Formula; Symmetry; System; Method; Result
PdPt5; P-6m2; -; AM05; volume 15 Å³ per atom
Ba3SrZr2Nb2O12; I4mm, tetragonal; +1% [001] uniaxial strain, lateral dimensions fixed; PET-OMAD-S (machine-learned potential); "energy relative to the unstrained cell 1.370 meV/atom; uniaxial stress, positive in tension 3.098 GPa"